Cu2SiSe3 in Imm2, at 1 GPa by PET-OMat-S (machine-learned potential) → volume 21.0 Å³/atom
Al2BAs3 in Imm2, (100) biaxial strain, ε = -0.5% by DFT-PBEsol → longest distance from Al to its first shell of neighbours 2.451 Å, strain normal to the (100) plane 0.272 %
Cu2Ti in Cmcm by DFT-PBEsol → formation energy -0.13 eV/atom
LaRuNiP2 in I-4m2 by DFT-HSE06 → volume 16.7 Å³/atom
CSi2 in C2/m by DFT-r2SCAN → density of states within about 0.2 eV of the Fermi level 0.162 states/eV per atom
In3AlAs2Bi2 in P3m1 by DFT-HSE06 → theoretical band gap 0.00 eV
TaNi2As2 in P-3m1, on the lattice of HfNi2As2 by PBEsol+DMFT → largest lasting moment of a d shell in the paramagnet 0.044 μB, largest instantaneous moment of a d shell 0.982 μB, mass enhancement of the quasiparticles 1.177
CdPb4S5 in Immm by DFT (LDA) (remark: without LO-TO splitting) → highest zone-center phonon 248 cm-1
AuMgLiSe2 in Pccm by SevenNet-l3i5 (machine-learned potential) → volume 23.0 Å³/atom
Au3Ta in Pmmn by DFT-PBEsol → theoretical band gap 0.00 eV
ZnTiSc in P4/nmm by DFT-HSE06 → theoretical band gap 0.00 eV
InTlNa2I4 in P2/m by DFT-HSE06 → theoretical smallest direct gap 3.099 eV